Relaxed structures from a DFT study of the reaction N-Zr(NEtMe)3* + N2H4 → N-Zr(NEtMe)2(NHNH2)* + HNEtMe (co-reactant's ligand exchange; following N-H* + Zr(NEtMe)4 → N-Zr(NEtMe)3* + HNEtMe; the grafted Zr is bonded to one NH and one NH2 of the surface) on β-Si3N4(0001) with 6.0 NH2 and 6.0 NH per nm²

They can include metastable forms, forms that only their symmetry keeps from distorting, and reference structures, such as a clean host or a free molecule. Many lattices were held, and may come from another functional. Learned potentials proposed many of the starting structures, and made any amorphous part.

A slab (9 C, 72 H, 74 N, 45 Si and 1 Zr atoms), relaxed in r2SCAN+rVV10 with the first 60 atoms held:
201
Lattice="13.1581 0 0 -6.5791 11.3953 0 0 0 27.5" pbc="T T F"
H 10.907 0.976 6
H 6.859 1.361 6
H 1.971 1.461 6
H 4.328 4.775 6
H 0.28 5.159 6
H 8.55 5.26 6
H -2.251 8.573 6
H 6.859 8.958 6
H 1.971 9.058 6
H 4.546 1.866 6.36
H -0.657 2.727 6.36
H 9.268 3.005 6.359
H -2.033 5.664 6.36
H 5.922 6.525 6.36
H 2.69 6.803 6.359
H 4.546 9.463 6.36
H -0.657 10.323 6.36
H -3.89 10.602 6.359
N 8.772 0 7.197
Si 10.487 0.212 7.197
Si 7.731 1.378 7.197
Si 1.52 2.207 7.197
N -0.203 2.392 7.197
N 4.609 2.426 7.197
N 8.752 2.779 7.197
N 2.193 3.798 7.197
Si 3.908 4.011 7.197
Si 1.152 5.177 7.197
Si 8.099 6.006 7.197
N -1.97 6.225 7.197
N 6.376 6.19 7.197
N 2.173 6.577 7.197
N -4.386 7.597 7.197
Si -2.672 7.809 7.197
Si 7.731 8.975 7.197
Si 1.52 9.804 7.197
N -0.203 9.989 7.197
N 4.609 10.023 7.197
N -4.406 10.375 7.197
N 4.386 0 8.649
N 10.985 1.02 8.649
N 1.97 1.372 8.649
N 6.782 1.406 8.649
Si 5.059 1.591 8.649
Si -1.152 2.42 8.649
Si 9.251 3.586 8.649
N -2.193 3.798 8.649
N 4.406 4.818 8.649
N 0.203 5.205 8.649
N 8.549 5.171 8.649
Si -1.52 5.39 8.649
Si 5.427 6.218 8.649
Si 2.672 7.384 8.649
N 4.386 7.597 8.649
N -2.173 8.617 8.649
N 1.97 8.969 8.649
N 6.782 9.003 8.649
Si 5.059 9.188 8.649
Si -1.152 10.017 8.649
Si -3.908 11.183 8.649
N 8.773 0 10.132
Si 10.493 0.2 10.097
Si 7.738 1.39 10.101
Si 1.507 2.211 10.097
N -0.22 2.394 10.095
N 4.615 2.414 10.093
N 8.763 2.792 10.096
N 2.19 3.8 10.124
Si 3.911 4 10.1
Si 1.155 5.19 10.113
Si 8.085 6.008 10.1
N -1.959 6.21 10.099
N 6.362 6.192 10.094
N 2.178 6.592 10.095
N -4.385 7.597 10.131
Si -2.664 7.796 10.1
Si 7.737 8.987 10.101
Si 1.505 9.804 10.101
N -0.22 9.993 10.093
N 4.617 10.011 10.094
N -4.399 10.387 10.093
N 1.951 1.374 11.545
N 4.415 4.8 11.547
N 4.381 0.006 11.646
N 10.99 1.007 11.552
N 6.794 1.422 11.553
Si 5.073 1.594 11.556
Si -1.157 2.413 11.557
Si 9.249 3.603 11.556
N 0.222 5.223 11.579
N 8.536 5.176 11.556
Si -1.492 5.393 11.565
Si 5.413 6.203 11.554
Si 2.662 7.396 11.559
N 4.383 7.595 11.645
N -2.168 8.603 11.551
N 1.946 8.972 11.555
N 6.79 9.016 11.554
Si 5.07 9.179 11.553
Si -1.17 10.013 11.551
Si -3.916 11.199 11.554
N -2.189 3.803 11.667
N -0.146 2.42 12.942
N 4.588 2.465 12.942
N 8.751 2.725 12.938
N 6.419 6.207 12.937
N -2.024 6.258 12.95
N 2.178 6.528 12.944
N -0.17 10.027 12.933
N 4.546 10.043 12.934
N -4.419 10.327 12.935
Si 10.454 0.217 12.993
Si 7.713 1.366 13.019
Si 1.56 2.215 13.005
Si 3.911 4.035 13.021
Si 8.11 6.014 13.011
Si -2.688 7.841 13.015
Si 7.715 8.962 13.017
Si 1.52 9.806 13.012
N 2.211 3.794 13.143
Si 1.157 5.159 13.069
N 8.758 0.001 13.175
N 8.768 7.599 13.178
H 4.169 1.835 13.627
H 9.504 2.675 13.623
H -0.436 3.16 13.585
H -2.532 5.631 13.576
H 2.948 6.482 13.615
H 6.064 6.863 13.633
H 4.107 9.407 13.604
H -3.665 10.286 13.623
H -0.505 10.713 13.611
N 10.954 1.111 14.404
N 6.726 1.297 14.433
H 11.959 1.263 14.361
N 2.126 1.391 14.407
N 4.295 4.944 14.423
N 8.679 5.177 14.43
H -0.589 5.685 14.396
N -2.27 8.773 14.405
N 6.712 8.879 14.422
N 2.07 8.973 14.415
H 8.323 4.232 14.533
N 0.241 5.097 14.515
H 1.761 8.015 14.521
H -1.292 8.992 14.539
H 1.807 0.452 14.597
H 6.054 2.036 14.589
H 6.026 9.61 14.553
H 5.253 5.128 14.677
H 2.203 1.951 15.246
H 3.678 4.797 15.222
H 10.722 0.61 15.257
H 7.207 1.034 15.283
H 11.255 3.057 15.342
H 8.52 5.703 15.283
H -2.696 8.452 15.264
H 7.202 8.665 15.281
H 1.989 9.482 15.286
H -2.384 4.602 15.444
H 3.027 7.12 15.929
H -0.267 1.444 15.982
N -1.9 3.872 15.968
H -0.543 7.266 16.022
Zr 0.437 4.54 16.564
H 4.244 3.362 16.77
H -6.154 10.717 16.84
H 9.749 2.875 16.871
N 2.537 4.605 17.047
C 2.867 7.082 17.008
H 1.792 0.418 17.072
C -0.166 1.383 17.068
H 2.73 2.503 17.127
N 10.421 3.601 17.116
C -0.804 7.261 17.085
H 1.812 7.274 17.22
H -1.897 7.393 17.167
C 3.303 3.405 17.346
H 4.373 5.601 17.289
C 0.764 0.21 17.382
H 11.986 1.125 17.464
N 0.265 2.683 17.535
H 3.453 7.888 17.46
H -0.334 8.153 17.532
C 3.307 5.739 17.551
N -0.383 6.026 17.714
H 11.048 3.203 17.813
H 3.588 3.359 18.413
H -5.805 11.361 18.446
H 3.285 5.749 18.658
C 0.646 2.699 18.935
C -0.713 5.983 19.128
H 1.457 1.995 19.168
H 1.012 3.693 19.217
H -1.739 6.362 19.272
H -0.731 4.941 19.465
H -0.2 2.455 19.603
H 0.292 7.826 19.716
H 1.267 6.364 19.913
C 0.257 6.772 20.005
H -0.041 6.725 21.057

A slab (9 C, 72 H, 74 N, 45 Si and 1 Zr atoms), relaxed in r2SCAN+rVV10 with the first 60 atoms held:
201
Lattice="13.1581 0 0 -6.5791 11.3953 0 0 0 27.5" pbc="T T F"
H 10.907 0.976 6
H 6.859 1.361 6
H 1.971 1.461 6
H 4.328 4.775 6
H 0.28 5.159 6
H 8.55 5.26 6
H -2.251 8.573 6
H 6.859 8.958 6
H 1.971 9.058 6
H 4.546 1.866 6.36
H -0.657 2.727 6.36
H 9.268 3.005 6.359
H -2.033 5.664 6.36
H 5.922 6.525 6.36
H 2.69 6.803 6.359
H 4.546 9.463 6.36
H -0.657 10.323 6.36
H -3.89 10.602 6.359
N 8.772 0 7.197
Si 10.487 0.212 7.197
Si 7.731 1.378 7.197
Si 1.52 2.207 7.197
N -0.203 2.392 7.197
N 4.609 2.426 7.197
N 8.752 2.779 7.197
N 2.193 3.798 7.197
Si 3.908 4.011 7.197
Si 1.152 5.177 7.197
Si 8.099 6.006 7.197
N -1.97 6.225 7.197
N 6.376 6.19 7.197
N 2.173 6.577 7.197
N -4.386 7.597 7.197
Si -2.672 7.809 7.197
Si 7.731 8.975 7.197
Si 1.52 9.804 7.197
N -0.203 9.989 7.197
N 4.609 10.023 7.197
N -4.406 10.375 7.197
N 4.386 0 8.649
N 10.985 1.02 8.649
N 1.97 1.372 8.649
N 6.782 1.406 8.649
Si 5.059 1.591 8.649
Si -1.152 2.42 8.649
Si 9.251 3.586 8.649
N -2.193 3.798 8.649
N 4.406 4.818 8.649
N 0.203 5.205 8.649
N 8.549 5.171 8.649
Si -1.52 5.39 8.649
Si 5.427 6.218 8.649
Si 2.672 7.384 8.649
N 4.386 7.597 8.649
N -2.173 8.617 8.649
N 1.97 8.969 8.649
N 6.782 9.003 8.649
Si 5.059 9.188 8.649
Si -1.152 10.017 8.649
Si -3.908 11.183 8.649
N 8.771 -0.001 10.13
Si 10.492 0.2 10.098
Si 7.738 1.389 10.1
Si 1.506 2.213 10.099
N -0.22 2.394 10.096
N 4.613 2.411 10.092
N 8.759 2.792 10.094
N 2.19 3.801 10.126
Si 3.91 3.999 10.1
Si 1.156 5.193 10.115
Si 8.085 6.008 10.1
N -1.959 6.21 10.095
N 6.362 6.192 10.093
N 2.181 6.592 10.092
N -4.383 7.597 10.134
Si -2.662 7.796 10.104
Si 7.738 8.985 10.102
Si 1.503 9.804 10.101
N -0.223 9.988 10.099
N 4.62 10.013 10.093
N -4.399 10.388 10.095
N 10.988 1.007 11.549
N 4.415 4.797 11.546
Si -3.917 11.206 11.55
N 1.951 1.382 11.552
N 6.792 1.417 11.552
Si 5.073 1.589 11.553
Si -1.162 2.41 11.558
Si 9.246 3.601 11.554
N 0.223 5.231 11.583
N 8.531 5.174 11.556
Si -1.494 5.384 11.555
Si 5.41 6.204 11.551
Si 2.673 7.401 11.551
N 4.391 7.602 11.637
N -2.167 8.593 11.566
N 1.948 8.972 11.552
N 6.796 9.017 11.555
Si 5.076 9.187 11.554
Si -1.167 10.003 11.562
N 4.382 0 11.654
N -2.193 3.799 11.652
N -0.155 2.42 12.944
N 4.572 2.457 12.933
N 8.748 2.731 12.939
N -2.048 6.237 12.933
N 6.412 6.212 12.935
N 2.21 6.523 12.929
N 4.565 10.054 12.936
N -4.426 10.327 12.927
Si 10.468 0.227 13.004
Si 7.719 1.366 13.014
Si 1.544 2.222 13.015
Si 3.903 4.029 13.018
Si 8.1 6.007 13.009
Si -2.701 7.816 13.026
Si 7.71 8.96 13.023
Si 1.537 9.803 13.015
N -0.164 10.02 12.952
Si 1.16 5.179 13.073
N 8.764 0.002 13.17
N 2.2 3.801 13.163
N 8.755 7.596 13.185
H 4.164 1.826 13.623
H 9.512 2.667 13.614
H -0.496 3.087 13.637
H -2.527 5.598 13.568
H 2.979 6.478 13.599
H 6.055 6.866 13.63
H 4.13 9.421 13.611
H -0.463 10.755 13.597
H -3.753 10.446 13.676
H -0.584 5.831 14.285
N 10.895 1.146 14.404
N 6.717 1.289 14.422
N 2.101 1.38 14.422
N 4.316 4.911 14.421
N 8.642 5.166 14.44
N 6.724 8.9 14.437
N 2.129 8.971 14.402
H 8.285 4.22 14.522
N 0.233 5.254 14.515
H 1.839 8.009 14.524
N -2.191 8.541 14.507
H -1.315 9.051 14.476
H 1.662 0.497 14.644
H 11.881 1.311 14.555
H 6.05 2.036 14.563
H 6.039 9.627 14.585
H 5.272 5.107 14.666
H -2.871 9.021 15.08
H 2.178 1.968 15.243
H 3.69 4.813 15.217
H 10.45 0.816 15.252
H 7.207 1.06 15.277
H 8.406 5.705 15.268
H 7.187 8.629 15.294
H 2.058 9.483 15.271
H -2.318 5.182 15.643
H 3.771 7.073 15.846
H -2.032 6.769 15.865
H -0.144 8.213 16.068
H -1.581 2.963 16.278
N -1.911 5.847 16.303
H 0.17 1.229 16.542
Zr 0.509 5.305 16.618
H 3.73 3.079 16.719
C 3.695 7.074 16.937
H 11.76 0.556 17.016
N 2.553 4.829 17.046
C 0.075 8.351 17.134
H 2.027 2.786 17.165
H 4.62 5.164 17.188
H 2.794 7.624 17.214
H 0.915 9.074 17.184
C -0.641 1.302 17.274
C -1.231 2.713 17.289
C 2.887 3.44 17.337
H 4.563 7.612 17.33
H -1.431 9.895 17.294
H 9.567 5.452 17.355
C 3.675 5.657 17.484
N -2.669 5.843 17.533
N -0.308 3.74 17.735
N 0.504 7.08 17.683
H -1.982 8.28 17.815
C -1.14 8.977 17.815
H 11.028 2.706 17.937
H -2.182 5.186 18.141
H -0.24 1.028 18.253
H 3.189 3.304 18.39
H 3.71 5.686 18.591
H -0.921 9.243 18.853
C 0.968 7.195 19.048
C 0.062 3.58 19.128
H 1.659 8.049 19.164
H 0.65 2.671 19.321
H 1.52 6.298 19.344
H 0.671 4.424 19.465
H -0.827 3.535 19.781
H 0.152 7.339 19.771

A slab (9 C, 68 H, 72 N, 45 Si and 1 Zr atoms), relaxed in r2SCAN+rVV10 with the first 60 atoms held:
195
Lattice="13.1581 0 0 -6.5791 11.3953 0 0 0 27.5" pbc="T T F"
H 10.907 0.976 6
H 6.859 1.361 6
H 1.971 1.461 6
H 4.328 4.775 6
H 0.28 5.159 6
H 8.55 5.26 6
H -2.251 8.573 6
H 6.859 8.958 6
H 1.971 9.058 6
H 4.546 1.866 6.36
H -0.657 2.727 6.36
H 9.268 3.005 6.359
H -2.033 5.664 6.36
H 5.922 6.525 6.36
H 2.69 6.803 6.359
H 4.546 9.463 6.36
H -0.657 10.323 6.36
H -3.89 10.602 6.359
N 8.772 0 7.197
Si 10.487 0.212 7.197
Si 7.731 1.378 7.197
Si 1.52 2.207 7.197
N -0.203 2.392 7.197
N 4.609 2.426 7.197
N 8.752 2.779 7.197
N 2.193 3.798 7.197
Si 3.908 4.011 7.197
Si 1.152 5.177 7.197
Si 8.099 6.006 7.197
N -1.97 6.225 7.197
N 6.376 6.19 7.197
N 2.173 6.577 7.197
N -4.386 7.597 7.197
Si -2.672 7.809 7.197
Si 7.731 8.975 7.197
Si 1.52 9.804 7.197
N -0.203 9.989 7.197
N 4.609 10.023 7.197
N -4.406 10.375 7.197
N 4.386 0 8.649
N 10.985 1.02 8.649
N 1.97 1.372 8.649
N 6.782 1.406 8.649
Si 5.059 1.591 8.649
Si -1.152 2.42 8.649
Si 9.251 3.586 8.649
N -2.193 3.798 8.649
N 4.406 4.818 8.649
N 0.203 5.205 8.649
N 8.549 5.171 8.649
Si -1.52 5.39 8.649
Si 5.427 6.218 8.649
Si 2.672 7.384 8.649
N 4.386 7.597 8.649
N -2.173 8.617 8.649
N 1.97 8.969 8.649
N 6.782 9.003 8.649
Si 5.059 9.188 8.649
Si -1.152 10.017 8.649
Si -3.908 11.183 8.649
N 8.77 0.001 10.13
Si 10.491 0.199 10.098
Si 7.737 1.391 10.102
Si 1.505 2.207 10.104
N -0.219 2.393 10.093
N 4.616 2.413 10.095
N 8.759 2.792 10.094
N 2.193 3.797 10.141
Si 3.913 3.998 10.102
Si 1.157 5.188 10.109
Si 8.085 6.007 10.101
N -1.957 6.211 10.098
N 6.36 6.188 10.093
N 2.18 6.588 10.09
N -4.384 7.597 10.133
Si -2.662 7.797 10.103
Si 7.74 8.988 10.101
Si 1.504 9.805 10.099
N -0.22 9.992 10.095
N 4.618 10.011 10.093
N -4.399 10.391 10.095
N 10.99 1.003 11.549
Si -1.169 2.412 11.549
Si 2.668 7.399 11.548
N 1.953 8.972 11.549
N 1.944 1.377 11.563
N 6.793 1.426 11.558
Si 5.074 1.593 11.56
Si 9.244 3.603 11.555
N 10.962 3.801 11.645
N 4.411 4.798 11.556
N 0.221 5.214 11.569
N 8.53 5.174 11.555
Si -1.498 5.386 11.561
Si 5.415 6.207 11.553
N 4.386 7.597 11.639
N -2.164 8.599 11.558
N 6.796 9.016 11.554
Si 5.076 9.182 11.551
Si -1.163 10.008 11.557
Si -3.913 11.2 11.557
N 4.385 0.005 11.65
N -0.169 2.433 12.931
N 4.554 2.457 12.946
N 8.755 2.726 12.938
N -2.017 6.247 12.944
N 6.427 6.234 12.928
N 2.184 6.518 12.923
N -0.155 10.022 12.937
N 4.562 10.045 12.932
N -4.397 10.31 12.93
Si 10.478 0.222 13.006
Si 7.726 1.363 13.018
Si 1.522 2.202 13.03
Si 3.893 4.037 13.025
Si 8.117 6.009 13.015
Si -2.678 7.823 13.021
Si 7.726 8.955 13.015
Si 1.54 9.805 13.009
Si 1.141 5.171 13.053
N 8.773 0 13.174
N 2.19 3.788 13.236
N -4.382 7.595 13.182
H 4.122 1.811 13.609
H 9.52 2.671 13.613
H -0.537 3.075 13.631
H -2.446 5.615 13.622
H 2.941 6.485 13.608
H 6.094 6.926 13.602
H 4.134 9.413 13.612
H -3.642 10.266 13.617
H -0.486 10.71 13.616
N 10.909 1.118 14.416
N 2.021 1.316 14.418
N 6.723 1.294 14.424
N 4.344 4.997 14.387
N 8.67 5.173 14.424
N -2.235 8.73 14.424
N 6.724 8.89 14.421
N 2.111 8.963 14.405
H 1.704 0.356 14.473
H 8.357 4.219 14.548
N 0.257 5.182 14.516
H 5.323 5.229 14.486
H -0.478 5.888 14.516
H 1.781 8.012 14.522
H -1.255 8.958 14.525
H 6.046 9.631 14.545
H 11.883 1.326 14.591
H 6.051 2.04 14.553
H 10.451 0.783 15.254
H 7.213 1.082 15.284
H 1.976 1.776 15.32
H 3.932 4.738 15.272
H 8.586 5.705 15.281
H -2.626 8.385 15.291
H 7.22 8.693 15.281
H 2.01 9.488 15.264
H 3.868 2.764 15.646
H 10.378 3.055 15.979
H -2.07 4.662 16.105
Zr 0.72 4.316 16.361
H -0.089 8.335 16.44
C 10.989 3.702 16.624
C 3.717 2.747 16.723
H 1.898 6.855 16.687
N -0.858 3.121 16.875
H 3.818 1.699 17.034
H 11.521 1.181 17.057
N 2.425 3.304 17.079
H 4.543 3.309 17.194
H 1.218 9.171 17.31
H 0.07 1.353 17.436
C 0.502 8.344 17.36
C 1.223 7.011 17.546
C -0.905 1.839 17.554
H 10.432 3.897 17.553
N 0.331 5.87 17.66
H -0.169 8.548 18.198
H 1.878 7.077 18.435
C 2.286 3.353 18.543
H 1.747 1.263 18.818
H 1.304 3.78 18.793
C -0.461 5.88 18.868
H -1.187 6.706 18.898
C 11.903 1.919 19.038
H 3.029 4.052 18.968
H -1.025 4.948 18.951
H 3.435 1.62 19.209
H 10.922 2.375 19.196
C 2.416 2.009 19.256
H 11.877 0.917 19.479
H -0.514 2.509 19.583
H 0.171 5.974 19.77
H 2.155 2.122 20.312

A slab (6 C, 63 H, 73 N, 45 Si and 1 Zr atoms), relaxed in r2SCAN+rVV10 with the first 60 atoms held:
188
Lattice="13.1581 0 0 -6.5791 11.3953 0 0 0 27.5" pbc="T T F"
H 10.907 0.976 6
H 6.859 1.361 6
H 1.971 1.461 6
H 4.328 4.775 6
H 0.28 5.159 6
H 8.55 5.26 6
H -2.251 8.573 6
H 6.859 8.958 6
H 1.971 9.058 6
H 4.546 1.866 6.36
H -0.657 2.727 6.36
H 9.268 3.005 6.359
H -2.033 5.664 6.36
H 5.922 6.525 6.36
H 2.69 6.803 6.359
H 4.546 9.463 6.36
H -0.657 10.323 6.36
H -3.89 10.602 6.359
N 8.772 0 7.197
Si 10.487 0.212 7.197
Si 7.731 1.378 7.197
Si 1.52 2.207 7.197
N -0.203 2.392 7.197
N 4.609 2.426 7.197
N 8.752 2.779 7.197
N 2.193 3.798 7.197
Si 3.908 4.011 7.197
Si 1.152 5.177 7.197
Si 8.099 6.006 7.197
N -1.97 6.225 7.197
N 6.376 6.19 7.197
N 2.173 6.577 7.197
N -4.386 7.597 7.197
Si -2.672 7.809 7.197
Si 7.731 8.975 7.197
Si 1.52 9.804 7.197
N -0.203 9.989 7.197
N 4.609 10.023 7.197
N -4.406 10.375 7.197
N 4.386 0 8.649
N 10.985 1.02 8.649
N 1.97 1.372 8.649
N 6.782 1.406 8.649
Si 5.059 1.591 8.649
Si -1.152 2.42 8.649
Si 9.251 3.586 8.649
N -2.193 3.798 8.649
N 4.406 4.818 8.649
N 0.203 5.205 8.649
N 8.549 5.171 8.649
Si -1.52 5.39 8.649
Si 5.427 6.218 8.649
Si 2.672 7.384 8.649
N 4.386 7.597 8.649
N -2.173 8.617 8.649
N 1.97 8.969 8.649
N 6.782 9.003 8.649
Si 5.059 9.188 8.649
Si -1.152 10.017 8.649
Si -3.908 11.183 8.649
Si 10.491 0.196 10.097
Si 7.74 1.389 10.098
Si 1.508 2.211 10.097
N -0.216 2.39 10.088
N 4.615 2.413 10.098
N 8.758 2.794 10.094
N 2.194 3.799 10.137
Si 3.914 4.001 10.103
Si 1.158 5.191 10.106
Si 8.085 6.009 10.101
N -1.958 6.213 10.097
N 6.359 6.19 10.094
N 2.182 6.59 10.095
N -4.386 7.599 10.13
Si -2.664 7.797 10.103
Si 7.738 8.989 10.104
Si 1.505 9.804 10.101
N -0.219 9.989 10.095
N 4.619 10.008 10.095
N -4.399 10.393 10.099
N 2.192 11.394 10.123
N 10.985 1.003 11.544
Si -1.175 2.409 11.535
N 1.961 1.381 11.555
N 6.795 1.411 11.551
Si 5.076 1.585 11.555
Si 9.246 3.609 11.552
N -2.194 3.803 11.642
N 4.406 4.806 11.556
N 0.221 5.21 11.558
N 8.535 5.181 11.554
Si -1.496 5.389 11.56
Si 5.417 6.209 11.558
Si 2.664 7.398 11.56
N -2.17 8.603 11.557
N 1.954 8.973 11.553
N 6.798 9.022 11.559
Si 5.077 9.185 11.559
Si -1.161 10.004 11.557
Si -3.911 11.197 11.563
N 4.387 -0.001 11.653
N 4.385 7.598 11.652
N -0.172 2.409 12.913
N 4.57 2.464 12.931
N 8.752 2.73 12.931
N 6.433 6.232 12.932
N -1.999 6.259 12.942
N 2.159 6.529 12.943
N -0.154 10.013 12.937
N 4.569 10.055 12.94
Si 10.482 0.233 13.012
Si 7.737 1.359 13.002
Si 1.517 2.221 12.994
Si 3.911 4.04 13.031
Si 8.127 6.018 13.017
Si -2.67 7.827 13.025
Si 7.727 8.969 13.025
Si 1.541 9.804 13.015
N -4.42 10.35 12.958
Si 1.121 5.174 13.052
N 2.199 3.797 13.214
N -4.377 7.61 13.181
N 2.198 11.392 13.167
H 9.515 2.672 13.608
H -0.536 3.083 13.587
H -2.377 5.63 13.65
H 2.909 6.491 13.636
H 6.101 6.923 13.607
H 4.132 9.424 13.616
H -0.506 10.671 13.632
H 4.418 1.873 13.742
H -3.675 10.314 13.656
N 10.875 1.151 14.414
N 6.743 1.313 14.422
N 4.358 4.942 14.421
N 8.689 5.183 14.423
N -2.234 8.731 14.435
N 6.717 8.879 14.423
N 2.109 8.981 14.422
H 8.388 4.226 14.548
N 0.266 4.996 14.509
H 5.325 5.22 14.508
H 6.013 9.595 14.538
H 11.828 1.396 14.649
N 1.772 1.543 14.584
H 6.186 2.144 14.571
H 1.78 8.038 14.58
H -1.247 8.901 14.582
H 1.325 0.641 14.722
H -0.426 5.698 14.743
H 2.737 1.493 14.936
H 10.377 0.854 15.242
H 7.264 1.083 15.26
H 3.956 4.594 15.293
H 8.621 5.711 15.283
H -2.673 8.396 15.284
H 7.195 8.681 15.292
H 2.066 9.529 15.272
Zr 1.112 3.621 15.917
H 4.968 2.673 16.043
N 4.065 2.219 16.176
H 2.195 6.282 16.202
H 6.025 11.123 16.273
H -1.847 3.864 16.445
N 3.096 3.179 16.622
H 0.098 7.491 16.734
N -0.338 2.456 16.821
H 4.206 1.501 16.887
H 10.695 2.287 16.924
C -1.649 3.007 17.098
C 1.811 6.263 17.232
C 12.42 0.021 17.31
H 1.506 8.414 17.304
H 11.339 0.129 17.443
C 0.93 7.494 17.445
H 1.085 1.131 17.549
H 3.418 3.649 17.465
N 1.117 5.007 17.46
C 0.006 1.312 17.647
H 2.7 6.336 17.888
H 6.171 10.603 17.964
H -1.734 3.351 18.143
H 0.516 7.516 18.456
H -0.168 1.551 18.713
C 0.884 4.754 18.862
H 0.458 3.758 18.999
H 0.191 5.475 19.322
H 1.821 4.8 19.447

A slab (6 C, 63 H, 73 N, 45 Si and 1 Zr atoms), relaxed in r2SCAN+rVV10 with the first 60 atoms held:
188
Lattice="13.1581 0 0 -6.5791 11.3953 0 0 0 27.5" pbc="T T F"
H 10.907 0.976 6
H 6.859 1.361 6
H 1.971 1.461 6
H 4.328 4.775 6
H 0.28 5.159 6
H 8.55 5.26 6
H -2.251 8.573 6
H 6.859 8.958 6
H 1.971 9.058 6
H 4.546 1.866 6.36
H -0.657 2.727 6.36
H 9.268 3.005 6.359
H -2.033 5.664 6.36
H 5.922 6.525 6.36
H 2.69 6.803 6.359
H 4.546 9.463 6.36
H -0.657 10.323 6.36
H -3.89 10.602 6.359
N 8.772 0 7.197
Si 10.487 0.212 7.197
Si 7.731 1.378 7.197
Si 1.52 2.207 7.197
N -0.203 2.392 7.197
N 4.609 2.426 7.197
N 8.752 2.779 7.197
N 2.193 3.798 7.197
Si 3.908 4.011 7.197
Si 1.152 5.177 7.197
Si 8.099 6.006 7.197
N -1.97 6.225 7.197
N 6.376 6.19 7.197
N 2.173 6.577 7.197
N -4.386 7.597 7.197
Si -2.672 7.809 7.197
Si 7.731 8.975 7.197
Si 1.52 9.804 7.197
N -0.203 9.989 7.197
N 4.609 10.023 7.197
N -4.406 10.375 7.197
N 4.386 0 8.649
N 10.985 1.02 8.649
N 1.97 1.372 8.649
N 6.782 1.406 8.649
Si 5.059 1.591 8.649
Si -1.152 2.42 8.649
Si 9.251 3.586 8.649
N -2.193 3.798 8.649
N 4.406 4.818 8.649
N 0.203 5.205 8.649
N 8.549 5.171 8.649
Si -1.52 5.39 8.649
Si 5.427 6.218 8.649
Si 2.672 7.384 8.649
N 4.386 7.597 8.649
N -2.173 8.617 8.649
N 1.97 8.969 8.649
N 6.782 9.003 8.649
Si 5.059 9.188 8.649
Si -1.152 10.017 8.649
Si -3.908 11.183 8.649
Si 10.491 0.196 10.097
Si 7.74 1.389 10.098
Si 1.508 2.211 10.098
N -0.217 2.39 10.088
N 4.616 2.413 10.098
N 8.757 2.794 10.094
N 2.194 3.799 10.137
Si 3.914 4.001 10.104
Si 1.158 5.191 10.107
Si 8.085 6.009 10.101
N -1.958 6.214 10.096
N 6.359 6.19 10.094
N 2.182 6.59 10.095
N -4.386 7.599 10.129
Si -2.664 7.798 10.103
Si 7.738 8.989 10.103
Si 1.505 9.804 10.1
N -0.219 9.989 10.094
N 4.619 10.009 10.095
N -4.399 10.394 10.1
N 2.192 11.394 10.124
N 10.984 1.003 11.546
Si -1.177 2.41 11.534
N 1.959 1.383 11.557
N 6.796 1.411 11.551
Si 5.077 1.585 11.556
Si 9.244 3.609 11.552
N -2.196 3.804 11.641
N 4.406 4.804 11.557
N 0.22 5.212 11.559
N 8.533 5.182 11.555
Si -1.496 5.39 11.561
Si 5.417 6.208 11.558
Si 2.665 7.398 11.559
N -2.171 8.603 11.557
N 1.955 8.973 11.551
N 6.799 9.021 11.559
Si 5.078 9.184 11.558
Si -1.161 10.004 11.556
Si -3.912 11.199 11.564
N 4.387 -0.001 11.654
N 4.385 7.597 11.651
N -0.177 2.413 12.911
N 4.57 2.462 12.932
N 8.752 2.73 12.932
N 6.43 6.23 12.933
N -2.001 6.259 12.942
N 2.16 6.53 12.943
N -0.152 10.014 12.936
N 4.575 10.055 12.939
Si 10.486 0.23 13.014
Si 7.738 1.358 13.002
Si 1.512 2.225 12.995
Si 3.909 4.038 13.031
Si 8.126 6.019 13.017
Si -2.673 7.828 13.025
Si 7.725 8.972 13.026
Si 1.543 9.803 13.014
N -4.422 10.354 12.959
Si 1.121 5.175 13.053
N 2.199 3.798 13.211
N -4.38 7.611 13.18
N 2.2 11.392 13.167
H 9.515 2.674 13.609
H -0.542 3.08 13.591
H -2.385 5.629 13.648
H 2.908 6.497 13.637
H 6.095 6.92 13.608
H 4.154 9.425 13.624
H -0.503 10.673 13.63
H 4.408 1.867 13.739
H -3.678 10.316 13.657
N 10.879 1.137 14.423
N 6.744 1.307 14.423
N 4.356 4.936 14.425
N 8.69 5.185 14.423
N -2.236 8.734 14.433
N 6.724 8.881 14.43
N 2.11 8.981 14.422
H 8.39 4.228 14.55
N 0.266 5.002 14.511
H 5.324 5.21 14.52
N 1.752 1.548 14.588
H 6.189 2.137 14.58
H 1.775 8.04 14.583
H -1.249 8.908 14.575
H 6.051 9.619 14.588
H 1.312 0.639 14.705
H 11.825 1.398 14.666
H -0.432 5.702 14.733
H 2.715 1.499 14.95
H 10.363 0.856 15.245
H 7.261 1.064 15.259
H 3.943 4.597 15.294
H 8.629 5.713 15.283
H -2.669 8.398 15.284
H 7.212 8.631 15.28
H 2.063 9.532 15.269
Zr 1.084 3.624 15.936
H 4.928 2.689 16.015
N 4.04 2.215 16.177
H 2.246 6.2 16.226
H -1.731 4.076 16.497
N 3.061 3.161 16.633
H 10.627 2.52 16.732
H 0.218 7.534 16.698
N -0.411 2.465 16.772
H 0.56 0.635 16.917
H 4.211 1.512 16.895
C -1.671 3.131 17.049
H 11.965 0.536 17.059
C 1.844 6.216 17.25
H 1.669 8.379 17.284
C -0.313 1.138 17.352
C 1.034 7.499 17.427
H 3.39 3.641 17.469
N 1.08 5.002 17.485
H 2.727 6.248 17.919
H -1.809 3.371 18.115
H 0.6 7.564 18.428
C -0.18 1.111 18.874
C 0.797 4.798 18.886
H 0.246 3.868 19.027
H 13.004 0.081 19.241
H 0.743 1.608 19.184
H 0.198 5.61 19.325
H 12.139 1.613 19.361
H 1.726 4.731 19.485
